First-principles data

Formula  Symmetry  Case  Theory  Remark  Change in the relaxed work of separation per Pd atom (its segregation energy from the crystal to the new surface, negative if it embrittles) [eV]  Relative change in the relaxed work of separation (from the pure crystal's) [%]  Relaxed work of separation (both faces together) [J/m²]
TaN (tantalum nitride)  P6̄m2  (101̄0) cleavage with Pd replacing Ta atoms at the fracture plane, WC-type, Pd at 2.95 atoms/nm² (1 per 4 primitive cells of the plane), neutral cell, cleavage between planes 1.70 Å apart, N outermost on one fracture face and Ta on the other  RPBE on rescaled r2SCAN geometries  not checked against measurements; may be of another magnetic state; the clean faces are a reconstruction, which may need heat to form  -0.50  -7.9  2.69